Computed values

- BI3 [P63/m]: rev-vdW-DF2 lattice energy (E_latt) 70.9 kJ mol⁻¹
- ZnC5PO3NH6Cl2 [P21/c]: r²SCAN+D4 lattice energy (E_latt) 439.0 kJ mol⁻¹